isolated O adatom on clean β-Mo2N(001) by RPBE (remark: not checked against measurements) => energy change on adsorbing an isolated atom on the surface (negative if bound) -5.671 eV
polar orthorhombic (Pca21) Hf0.75Zr0.25O2 with Gd on 12.5% of the cation sites and compensating vacancies on 3.12% of the O sites, stress-free, one quasi-random Hf21Zr7Gd4O62 cell, single domain, axis 1 the long one and 3 along the polarization as counted from fluorite by DFT-r2SCAN (remark: not checked against measurements) => stiffness coefficient C11 326 GPa, stiffness coefficient C22 373 GPa, stiffness coefficient C33 378 GPa, stiffness coefficient C23 130 GPa, stiffness coefficient C13 109 GPa, stiffness coefficient C12 138 GPa
bare AlN(10-10) surface, surface Al atom (bonded to 3 N, and to Cl of the adsorbate; 0.1 Å below the adsorbate-free surface's top heavy atom; one of 3 alike) beside reacted Si2Cl6 (split into Cl4Si2 (on Al and N) and 2 × Cl (on Al)), coverage = 1.08/nm2 by r²SCAN+rVV10 (remark: other products may be lower) => shortest Al-N bond distance 1.78 angstrom, largest bonded Al–N distance 1.89 angstrom, d(Al–Cl_ads) 2.36 angstrom
alpha-Si3N4, Ce replacing Si (Ce_Si), Wyckoff 6c, CN = 4 (N), d_avg = 1.74 Å by DD-RSH-CAM => cerium displacement from the lattice site in the +2 charge state 1.96 angstrom
clean Si(001)-2×1, reaction PH2C(CH3)3(g) → PHC(CH3)3* + H* (dissociative adsorption) at facing atoms of two dimer rows (bare Si and bare Si), 2.36 nm² cell by transition-state theory on r²SCAN+rVV10 (remark: this method missed its lab check on barriers; a state with two lone dangling bonds may have a lower, spin-polarized form) => log10(k/s⁻¹) from the adsorbed state at 400 °C 9.7, log10(k/s⁻¹) from the adsorbed state at 600 °C 10.5, log10(k/s⁻¹) from the adsorbed state at 800 °C 11.0, log10(k/s⁻¹) from the adsorbed state at 1000 °C 11.3
hexagonal GaN [#186], Ga knock-on, WZ, PKA coordinated by 4 N, 192 atoms, 0 K, [-0.73 1 -0.27 -0.28] recoil, 43° to a PKA→bonded neighbor vector, impact parameter b = 1.0 Å for N 3.6 Å downrange by r²SCAN molecular dynamics => highest kinetic energy reached by any atom except the primary knock-on atom after a recoil of 11.9 eV 1.6 eV, highest kinetic energy reached by any atom except the primary knock-on atom after a recoil of 14.3 eV 2.1 eV, highest kinetic energy reached by any atom except the primary knock-on atom after a recoil of 17.2 eV 2.6 eV, highest kinetic energy reached by any atom except the primary knock-on atom after a recoil of 20.6 eV 3.2 eV, highest kinetic energy reached by any atom except the primary knock-on atom after a recoil of 24.8 eV 3.9 eV, highest kinetic energy reached by any atom except the primary knock-on atom after a recoil of 29.7 eV 4.7 eV
reaction Ru(Me-amd)2(CO)2* → Ru(Me-amd)2(CO)* + CO* on Al-terminated RuAl(100) precovered with 13.6 H per nm², 1.61 nm² cell, Me-amd: N,N'-dimethylacetamidinate by RPBE//rev-vdW-DF2 (remark: the barrier may be far too high, as the path may not begin at the reactant's lowest pose; the saddle is mainly another motion than the bond's breaking) => ETS − EIS, with the adsorbed reactant as initial state 1.60 eV, ETS − E(gas-phase reactant) 0.69 eV, ETS(covered) − ETS(clean), both relative to the gas phase -0.27 eV
CH3OH(ads) → CH2OH(ads) + H(ads) on Al-terminated D023-ZrAl3(110) by harmonic transition-state theory on rev-vdW-DF2 (remark: this method missed its lab check on barriers) => log10 of the forward rate constant in s⁻¹ at 200 °C -3.1, log10 of the forward rate constant in s⁻¹ at 300 °C -0.4, log10 of the forward rate constant in s⁻¹ at 400 °C 1.5, log₁₀(k_−1/s⁻¹), reverse step, per site with θ = 1 for each reacting adsorbate, T = 300 °C -1.7, log10 of the fraction of gas-phase collisions with the surface that lead to reaction at 300 °C -10.0